Computed values

compound  system  functional  remark  result
a (110) superlattice of perovskite SrTiO3 and CaZrO3  1 and 1 cation planes in turn, stress-free  DFT-PBEsol  not checked against measurements  energy with respect to 0.5 SrTiO₃ + 0.5 CaZrO₃ in their perovskite phases 94.9 meV per formula unit
the reaction AlH(CH3)* → Al(CH3)* + H* on Al-terminated θ-CuAl2(001)  -  optB88-vdW//rev-vdW-DF2  this method puts whole depositions too far uphill  ΔE of reaction with adsorbates at infinite separation 0.43 eV
gas-phase reaction Hf(CH3O)(MeCp)2(CH3) + Si(NH2)4 → Hf(MeCp)2(CH3)(NH2) + Si(NH2)3(OCH3)  second reactant: a molecular model of an amino group; surface modeled: silicon nitride  ωB97M-V//ωB97X-D3(BJ)  not checked against measurements  singlet TS enthalpy at 298 K with respect to the isolated reactants (step 1 of 2) -3.0 kJ/mol
Sr–Y pair (neutral atoms, isolated)  lowest electronic state found, relative to the separate atoms  scalar-relativistic ωB97M-V  not checked against measurements  pair interaction energy at an interatomic distance of 1.3 Å 66.85 eV; pair interaction energy at an interatomic distance of 1.4 Å 46.64 eV; pair interaction energy at an interatomic distance of 1.5 Å 32.80 eV; pair interaction energy at an interatomic distance of 1.6 Å 23.13 eV; pair interaction energy at an interatomic distance of 1.8 Å 11.72 eV; pair interaction energy at an interatomic distance of 2 Å 6.208 eV